Simulation summary

formula & symmetry & case & expt. & theory & result \\
\hline
NaBeF3 & I-4 & - & - & r2SCAN+rVV10 & theoretical minimum direct band gap 7.66 eV \\
Al$_{19}$Y$_{14}$B$_{6}$ & No. 164 & - & - & DFT (r2SCAN) & magnetization M 0.00 Bohr magnetons per atom \\
Ge$_{2}$P$_{2}$S$_{6}$ & No. 148 & - & - & r2SCAN+rVV10 & theoretical minimum direct band gap 2.07 eV \\
HgPb$_{2}$I$_{6}$ & No. 2 & - & - & hybrid DFT (HSE06) & theoretical minimum direct band gap 2.79 eV \\
Ba3In2N4 & C2/c & - & - & DFT (r2SCAN) & total (electronic + ionic) dielectric constant 26.4 \\
Ni3GaTe2 & P63/mmc & - & - & DFT (LDA) & density 8.14 g cm⁻³; Fermi-level density of states 0.63 per eV per atom \\
Ba$_{6}$Na$_{23}$B$_{30}$ & No. 123 & - & - & DFT (r2SCAN) & density 2.13 g cm⁻³; energy above the lowest-energy combination of other phases 19 meV atom⁻¹; atomisation energy per atom 4.06 eV/atom; Fermi-level density of states 0.20 per eV per atom \\
Sn$_{2}$Ca & No. 166 & - & - & DFT (r2SCAN) & volume per atom 31.5 Å³/atom \\
LuTeI & Cmcm & - & - & r2SCAN+rVV10 & volume per atom 38.6 Å³/atom \\
Nb3Au & Pm-3n & - & - & DFT (r2SCAN) & density 11.12 g cm⁻³; atomisation energy per atom 5.81 eV/atom; Fermi-level density of states 1.39 per eV per atom \\
AlCd$_{2}$Li$_{2}$P$_{3}$ & No. 44 & - & - & DFT (r2SCAN) & density 3.87 g cm⁻³; energy above the lowest-energy combination of other phases 23 meV atom⁻¹; atomisation energy per atom 2.97 eV/atom \\
CdPd$_{5}$CsS$_{2}$ & No. 123 & wavelength: 633, thickness: 10 & - & PBEsol, for the best-conducting or the mean polarisation & lowest plasmon energy ħω_p (highest-conductivity or averaged polarization) 17.75 eV \\
Lu$_{2}$O$_{2}$ICl & No. 99 & - & - & hybrid DFT (HSE06) & theoretical minimum direct band gap 4.48 eV \\
Sn$_{2}$PdOsTa$_{2}$ & No. 115 & - & - & hybrid DFT (HSE06) & theoretical bandgap 0.70 eV \\
Zn$_{3}$LuK$_{2}$Ge$_{3}$ & No. 156 & - & - & DFT (r2SCAN) & theoretical bandgap 0.00 eV \\
BiAuNa & No. 216 & - & - & DFT (r2SCAN) & heat of formation -0.31 eV/atom \\
ScCN$_{2}$F & No. 127 & - & - & hybrid DFT (HSE06) & total (electronic + ionic) dielectric constant 10.2 \\
Ca2HfTiO6 & R3 & - & - & DFT (r2SCAN) & magnetization M 0.00 Bohr magnetons per atom \\
SnCa$_{3}$S$_{4}$ & No. 221 & - & - & r2SCAN+rVV10 & maximum eigenvalue of the hole effective-mass tensor 0.02 m₀; smallest splitting between the lowest and next conduction bands near the conduction band minimum 0.00 eV; magnitude of the exchange splitting of the conduction band edge 0.00 eV; absolute VBM offset between spin channels 0.00 eV; heaviest directional mass among electrons and holes 0.23 m₀ \\
tin monosulfide (SnS) & No. 141 & - & SnS (phase not stated): band gap 1.1 eV (indirect, bulk) & r2SCAN+rVV10 & theoretical bandgap 0.40 eV \\
ZrTi2S6 & P-31m & - & - & DD-r2SCANH with spin-orbit coupling & theoretical bandgap 1.06 eV \\
Ag$_{3}$Cs$_{3}$Sb$_{2}$ & No. 166 & temperature: 600, doping: 19 & - & scattering in proportion to the density of states in PBEsol & Seebeck coefficient at 600 K and an electron concentration of 10¹⁹ cm⁻³ (scattering rate proportional to the DOS) -244 μV/K; S (p = 10¹⁹ cm⁻³, T = 600 K, 1/τ ∝ DOS) 462 μV/K \\
Ga$_{3}$Zr$_{5}$ & No. 193 & - & - & DFT (r2SCAN) & heat of formation -0.58 eV/atom \\
Zr$_{2}$MgCF$_{4}$ & No. 166 & - & - & r2SCAN+rVV10, for the best-conducting or the mean polarisation & lowest plasmon energy ħω_p (highest-conductivity or averaged polarization) 2.56 eV \\
SrCu & P63/mmc & - & - & r2SCAN, for the best-conducting or the mean polarisation & lowest plasmon energy ħω_p (highest-conductivity or averaged polarization) 5.65 eV \\
Cd$_{2}$SrSb$_{2}$ & No. 164 & - & - & G0W0@r2SCAN (with r2SCAN's spin-orbit coupling added) & theoretical minimum direct band gap (G0W0+SOC) 0.48 eV; lowest direct bandgap relative to the fundamental bandgap (one-shot GW with spin-orbit interaction) 0.06 eV \\
LiBe3GaS5 & P1 & - & - & DFT (r2SCAN) & volume per atom 16.3 Å³/atom \\
NaCsO & No. 129 & - & - & r2SCAN+rVV10 & magnetization M 0.00 Bohr magnetons per atom \\
thorium oxyselenide (ThOSe) & No. 129 & temperature: 300 & - & Boltzmann equation in PET-MAD, on a structure that the potential relaxed and DFT didn't & average lattice thermal conductivity at room temperature from the Boltzmann transport equation with a machine-learned potential 6.97 W/m·K; lattice contribution to the thermal conductivity at room temperature, maximum over all directions (Boltzmann transport, machine-learnt potential) 9.01 W/m·K; MLIP-BTE phonon thermal conductivity at room temperature, minimised over all directions 2.91 W/m·K; ratio of maximum to minimum directional lattice thermal conductivity at room temperature from the Boltzmann transport equation with a machine learning interatomic potential 3.09; average isotopically pure lattice thermal conductivity at room temperature (BTE, machine-learning potential) 7.18 W/m·K; mode-averaged relative phonon linewidth ⟨Γ/ω⟩ (MLFF + BTE, 300 K) 0.9 % \\
PtSrSbH & No. 156 & - & - & DFT (r2SCAN) & volume per atom 20.8 Å³/atom \\
strontium magnesium fluoride (SrMgF$_{4}$) & No. 63 & - & - & hybrid DFT (HSE06) & theoretical minimum direct band gap 8.78 eV \\
Hg$_{2}$Zn$_{2}$S$_{3}$O$_{12}$ & No. 5 & non-spin-polarized & - & r2SCAN+rVV10 & volume per atom 12.9 Å³/atom \\